Calculations on an Ir-on-Hf substitution (IrHf) in monoclinic HfO2 (P2_1/c) (overall spin moment 0 μB when the defect charge is -5, 1 μB when it is -6, metastable arrangement when it is -5) with r2SCAN (remark: the same atoms are lower as another defect; an unsure charge correction; one charge would lose its carrier to a band; the host also self-traps holes; such energies were too low in their lab check) yield a vertical emission energy if radiative (hole capture at charge -6) of 3.43 eV.